Q: What does r²SCAN+rVV10 give for Al2O3–Y2O3–HfO2 glass (36.1 mol% Al2O3, 31.9 mol% Y2O3, 31.9 mol% HfO2) (remark: a learned potential made the glass; this method failed its lab check; its conductivities tend to be low)?
A: The harmonic Allen-Feldman heat conductivity at room temperature is 0.895 W m⁻¹ K⁻¹ and the thermal diffusivity α at room temperature is 0.375 mm²/s.

Q: What does r²SCAN+rVV10 give for amorphous Ta51Al31Nb18 oxide (remark: a learned potential made the glass; this method failed its lab check; its conductivities tend to be low)?
A: The harmonic Allen-Feldman heat conductivity at room temperature is 0.705 W m⁻¹ K⁻¹ and the thermal diffusivity α at room temperature is 0.321 mm²/s.

Task: estimate the r²SCAN+rVV10 result for amorphous Ti80Nb14Pb6 oxide (remark: a learned potential made the glass; this method failed its lab check; its conductivities tend to be low).
Answer: harmonic Allen-Feldman heat conductivity at room temperature 1.05 W m⁻¹ K⁻¹ and thermal diffusivity α at room temperature 0.410 mm²/s

Task: estimate the r²SCAN+rVV10 result for Ga2O3-In2O3-ZnO glass (molar ratio 31.2:25:43.8) (remark: a learned potential made the glass; this method failed its lab check; its conductivities tend to be low).
Answer: harmonic Allen-Feldman heat conductivity at room temperature 0.752 W m⁻¹ K⁻¹ and thermal diffusivity α at room temperature 0.296 mm²/s

Q: What does r²SCAN+rVV10 give for SiO2-B2O3 glass (molar ratio 96.9:3.1) (remark: a learned potential made the glass; this method failed its lab check; its conductivities tend to be low)?
A: The harmonic Allen-Feldman heat conductivity at room temperature is 0.947 W m⁻¹ K⁻¹ and the thermal diffusivity α at room temperature is 0.581 mm²/s.

Task: estimate the r²SCAN+rVV10 result for Te56Sb44 glass (remark: a learned potential made the glass; this method failed its lab check; its conductivities tend to be low).
Answer: harmonic Allen-Feldman heat conductivity at room temperature 0.165 W m⁻¹ K⁻¹ and thermal diffusivity α at room temperature 0.143 mm²/s

Task: estimate the r²SCAN+rVV10 result for ZrO2–HfO2–BaO–Sc2O3 glass (57 mol% ZrO2, 21.8 mol% HfO2, 17.6 mol% BaO, 3.6 mol% Sc2O3) (remark: a learned potential made the glass; this method failed its lab check; its conductivities tend to be low).
Answer: harmonic Allen-Feldman heat conductivity at room temperature 0.771 W m⁻¹ K⁻¹ and thermal diffusivity α at room temperature 0.337 mm²/s

Q: What does r²SCAN+rVV10 give for Si0.42Al0.23Mg0.23Sr0.12O0.7N0.55 glass (remark: a learned potential made the glass; this method failed its lab check; its conductivities tend to be low)?
A: The harmonic Allen-Feldman heat conductivity at room temperature is 1.02 W m⁻¹ K⁻¹ and the thermal diffusivity α at room temperature is 0.470 mm²/s.

Task: estimate the r²SCAN+rVV10 result for amorphous La59Hf31Pb5Te5 oxide (remark: a learned potential made the glass; this method failed its lab check; its conductivities tend to be low).
Answer: harmonic Allen-Feldman heat conductivity at room temperature 0.696 W m⁻¹ K⁻¹ and thermal diffusivity α at room temperature 0.322 mm²/s

Q: What does r²SCAN+rVV10 give for La2O3–Ta2O5–Al2O3–HfO2 glass (50.5 mol% La2O3, 25.7 mol% Ta2O5, 14.3 mol% Al2O3, 9.5 mol% HfO2) (remark: a learned potential made the glass; this method failed its lab check; its conductivities tend to be low)?
A: The harmonic Allen-Feldman heat conductivity at room temperature is 0.695 W m⁻¹ K⁻¹ and the thermal diffusivity α at room temperature is 0.320 mm²/s.

Task: estimate the r²SCAN+rVV10 result for amorphous As2S3 (remark: a learned potential made the glass; this method failed its lab check; its conductivities tend to be low).
Answer: harmonic Allen-Feldman heat conductivity at room temperature 0.197 W m⁻¹ K⁻¹ and thermal diffusivity α at room temperature 0.139 mm²/s

Task: estimate the r²SCAN+rVV10 result for SiO2–SrO–Al2O3 glass (63 mol% SiO2, 26.5 mol% SrO, 10.5 mol% Al2O3) (remark: a learned potential made the glass; this method failed its lab check; its conductivities tend to be low).
Answer: harmonic Allen-Feldman heat conductivity at room temperature 0.747 W m⁻¹ K⁻¹ and thermal diffusivity α at room temperature 0.403 mm²/s

Task: estimate the r²SCAN+rVV10 result for SnO2–GeO2–ZnO glass (65 mol% SnO2, 22 mol% GeO2, 13 mol% ZnO) (remark: a learned potential made the glass; this method failed its lab check; its conductivities tend to be low).
Answer: harmonic Allen-Feldman heat conductivity at room temperature 0.712 W m⁻¹ K⁻¹ and thermal diffusivity α at room temperature 0.298 mm²/s

Q: What does r²SCAN+rVV10 give for amorphous As28Ge21Te29Se22 (remark: a learned potential made the glass; this method failed its lab check; its conductivities tend to be low)?
A: The harmonic Allen-Feldman heat conductivity at room temperature is 0.138 W m⁻¹ K⁻¹ and the thermal diffusivity α at room temperature is 0.107 mm²/s.

Q: What does r²SCAN+rVV10 give for amorphous Si79Ti16Mg5 oxide (remark: a learned potential made the glass; this method failed its lab check; its conductivities tend to be low)?
A: The harmonic Allen-Feldman heat conductivity at room temperature is 0.867 W m⁻¹ K⁻¹ and the thermal diffusivity α at room temperature is 0.511 mm²/s.

Task: estimate the r²SCAN+rVV10 result for amorphous Si68Ca32 oxynitride with 60% N (remark: a learned potential made the glass; this method failed its lab check; its conductivities tend to be low).
Answer: harmonic Allen-Feldman heat conductivity at room temperature 0.993 W m⁻¹ K⁻¹ and thermal diffusivity α at room temperature 0.481 mm²/s